Simulation summary

Ti$_3$CN$_2$ (#12) was studied in SevenNet-l3i5 (machine-learned potential) (remark: without LO-TO splitting), where its top optical phonon equals 632 cm⁻¹.
Within EAM (force field), the Ti-Mo compound TiMo$_2$ (#11) (remark: without LO-TO splitting) is found to have a top optical phonon of 312 cm⁻¹.
the titanium tantalum niobium carbide TiTaNbC$_3$ (#156) was studied in PET-MAD-S 1.6 (machine-learned potential) (remark: without LO-TO splitting), where its top optical phonon equals 604 cm⁻¹.
GeSb$_2$Se$_2$Te$_2$ (#166) was studied in PBEsol (remark: without LO-TO splitting), where its top optical phonon equals 175 cm⁻¹.
ordered InTe$_{0.5}$Se$_{0.25}$S$_{0.25}$ (#6) was studied in MACE-MPA-0+D3(BJ) (machine-learned potential) (remark: without LO-TO splitting), where its top optical phonon equals 255 cm⁻¹.
Within PET-OMat-S (machine-learned potential), the cobalt gold silicide CoAuSi$_2$ (#31) (remark: without LO-TO splitting) is found to have a top optical phonon of 410 cm⁻¹.
BiInSb$_4$Te$_9$ (#8) was studied in PET-MAD-S 1.6+D3(BJ) (machine-learned potential) (remark: without LO-TO splitting), where its top optical phonon equals 176 cm⁻¹.
InGaSeTe (P3m1) was studied in SevenNet-0+D3(BJ) (machine-learned potential) (remark: without LO-TO splitting), where its top optical phonon equals 239 cm⁻¹.
ordered In$_{0.75}$Ga$_{0.25}$Te$_{0.5}$Se$_{0.5}$ (#8) was studied in LDA (remark: without LO-TO splitting), where its top optical phonon equals 250 cm⁻¹.
Within PET-OMat-S (machine-learned potential), ordered NiS$_{0.5}$Se$_{0.5}$ (#187) (remark: without LO-TO splitting) is found to have a top optical phonon of 224 cm⁻¹.
ordered GaP$_{0.2}$As$_{0.8}$ (#160) was studied in PET-MAD-S 1.6 (machine-learned potential) (remark: without LO-TO splitting), where its top optical phonon equals 356 cm⁻¹.
Within EAM (force field), NiCuAl (P3m1) (remark: doubtful: it relaxed to a cell whose proportions differ from the given one's by over 8%; without LO-TO splitting) is found to have a top optical phonon of 250 cm⁻¹.